Computed values

gaseous Mo(CF3)F5 (name: pentafluoro(trifluoromethyl)molybdenum) was studied in PBE0-D3(BJ)//ωB97X-D3(BJ) (remark: not checked against measurements), where its ionization energy without geometry relaxation equals 11.94 eV, its adiabatic ionisation potential (AIP) for forming the rearranged cation equals 8.29 eV, its EA (vertical) equals 3.42 eV, its adiabatic electron affinity (AEA) equals 4.16 eV and its anion VDE equals 4.99 eV.